DFT results

Within HSE06 with spin–orbit coupling, electron transport in BeHg3Te4 in P-43m, No. 215 is found to have a largest ratio of power factor to scattering time at 300 K of 0.92 ×10¹⁰ W/(m K² s), a largest ratio of power factor to scattering time at 600 K of 3.9 ×10¹⁰ W/(m K² s) and a largest ratio of power factor to scattering time at 900 K of 11 ×10¹⁰ W/(m K² s).
Electron transport in Ba4Nb2O12W in R3m, No. 160 was studied in HSE06 with spin–orbit coupling, where its peak relaxation-time-normalized power factor at 300 K with S at least 100 μV K⁻¹ in absolute value equals 4.5 ×10¹⁰ W/(m K² s).
Within r2SCAN with spin–orbit coupling, electron transport in BaCr2K2O8 in R-3m, No. 166 is found to have a largest ratio of power factor to scattering time at 300 K of 13 ×10¹⁰ W/(m K² s), a largest ratio of power factor to scattering time at 600 K of 14 ×10¹⁰ W/(m K² s) and a largest ratio of power factor to scattering time at 900 K of 13 ×10¹⁰ W/(m K² s).
Within r2SCAN with spin–orbit coupling, holes in Cs2NaBiCl6 in Fm-3m is found to have a largest ratio of power factor to scattering time at 300 K of 18 ×10¹⁰ W/(m K² s), a largest ratio of power factor to scattering time at 600 K of 22 ×10¹⁰ W/(m K² s) and a largest ratio of power factor to scattering time at 900 K of 23 ×10¹⁰ W/(m K² s).
Electron transport in CaO2 in Immm, No. 71 was studied in HSE06 with spin–orbit coupling, where its peak relaxation-time-normalized power factor at 300 K with S at least 100 μV K⁻¹ in absolute value equals 14 ×10¹⁰ W/(m K² s).
Electron transport in BiInTe in Pnma, No. 62 was studied in r2SCAN with spin–orbit coupling (remark: The undoped crystal's own electrons and holes change the coefficient by 10 μV/K or more up to 10¹⁹ per cm³ at 600 K and up to 10¹⁹ at 900 K, and the second set's often at heavier doping and lower temperature too. Those values hang on the gap, and on giving electrons and holes the same relaxation time. r2SCAN usually makes a gap too narrow. HSE06 gives these bands a gap of 0.37 eV), where its largest ratio of power factor to scattering time at 300 K equals 7.2 ×10¹⁰ W/(m K² s), its largest ratio of power factor to scattering time at 600 K equals 24 ×10¹⁰ W/(m K² s) and its largest ratio of power factor to scattering time at 900 K equals 43 ×10¹⁰ W/(m K² s).
P-type transport in Ag2CdGeS4 in I-42m, No. 121 was studied in HSE06 with spin–orbit coupling, where its largest ratio of power factor to scattering time at 300 K equals 16 ×10¹⁰ W/(m K² s), its largest ratio of power factor to scattering time at 600 K equals 42 ×10¹⁰ W/(m K² s) and its largest ratio of power factor to scattering time at 900 K equals 59 ×10¹⁰ W/(m K² s).
P-type transport in orthorhombic antiperovskite AsCa3N was studied in HSE06 with spin–orbit coupling, where its largest ratio of power factor to scattering time at 300 K equals 5.5 ×10¹⁰ W/(m K² s), its largest ratio of power factor to scattering time at 600 K equals 18 ×10¹⁰ W/(m K² s) and its largest ratio of power factor to scattering time at 900 K equals 32 ×10¹⁰ W/(m K² s).